Compound & System & Method & Remark & Result \\
\hline
substitutional indium (In_Hf) near the interface in an amorphous HfO2-on-InGaZn4O7 stack, both layers amorphous & at a depth of 6.0 Å in amorphous HfO2 from interface 2, 6-fold coordinated by O & HSE06 & one site in one model; this method missed its lab check & one third of the trace of the 17O hyperfine tensor A, atom with the most spin, charge state 0 -52.5 MHz \\
oxygen interstitial close to the amorphous HfO2/amorphous In2O3 interface & 0.3 Å deep in the a-HfO2 layer measured from interface 2, with bonds to 1 Hf and 2 O when charged +2, and to 3 Hf when charged -2 & HSE06 & one site in one model; this method missed its lab check & one third of the trace of the 17O hyperfine tensor A, atom with the most spin, charge state +1 -53.1 MHz \\
O vacancy decorated with 2 F atoms near the (001) interface of monoclinic HfO2 on amorphous SiO2 & at a depth of 0.7 Å in monoclinic HfO2 from interface 1 & HSE06 & one site in one model; this method missed its lab check & one third of the trace of the 17O hyperfine tensor A, atom with the most spin, charge state +1 -48.5 MHz \\